DFT results

| compound | symmetry | case | theory | result |
|---|---|---|---|---|
| RbY<sub>2</sub>ThSb<sub>2</sub>Te<sub>2</sub> | R-3m, #166 | - | r2SCAN+rVV10 | surface energy of the lowest termination of the easiest face 0.51 J/m² |
| Au<sub>2</sub>HfAl | Fm-3m, #225 | - | r²SCAN | surface energy of the lowest termination of the easiest face 1.02 J/m²; work function of the lowest termination of the easiest face 4.44 eV; share of Al in the easiest face as seen from above 34 % |
| RaTi4O3N3 | I4/mmm | - | r²SCAN | surface energy of the lowest termination of the easiest face 0.34 J/m² |
| Ba<sub>2</sub>La<sub>5</sub>As<sub>3</sub>S<sub>4</sub> | R-3m, #166 | - | r²SCAN | surface energy of the lowest termination of the easiest face 0.56 J/m²; work function of the lowest termination of the easiest face 2.36 eV |
| Pd<sub>9</sub>Zn<sub>9</sub>Si<sub>2</sub> | P4/mmm, #123 | - | r²SCAN | surface energy of the lowest termination of the easiest face 1.20 J/m²; work function of the lowest termination of the easiest face 3.33 eV; share of Si in the easiest face as seen from above 0.00 % |
| CaZr<sub>2</sub>N<sub>3</sub> | Immm, #71 | - | r2SCAN+rVV10 | surface energy of the lowest termination of the easiest face 1.32 J/m²; work function of the lowest termination of the easiest face 1.79 eV |
| BaLa<sub>9</sub>Al<sub>2</sub>N<sub>8</sub> | P4mm, #99 | - | r²SCAN | surface energy of the lowest termination of the easiest face 0.62 J/m² |
| Ti4Ni11Pt | C2/m | element: Pt | r²SCAN | surface energy of the lowest termination of the easiest face 2.05 J/m²; work function of the lowest termination of the easiest face 5.30 eV; share of Pt in the easiest face as seen from above 40 % |